Simulation summary

* triclinic ordered Ge0.5Si0.5SSe (No. 1), P1 order with 67% unlike pairs: PET-OMAD-S (machine-learned potential) total energy with respect to the C2 configuration with 67% unlike-atom pairs 0.073 meV atom⁻¹